Mo$_{3}$ZrCs$_{2}$O$_{12}$ in C2/c
functional: DFT-HSE06
computed smallest direct band-gap energy E$_{g}$,dir: 5.15 eV
computed SOC-corrected band gap: 5.11 eV

PtSrSb$_{2}$ in Cmcm, 121Sb Mössbauer spectrum
functional: r²SCAN+rVV10
mean isomer shift δ with respect to InSb: -0.30 mm/s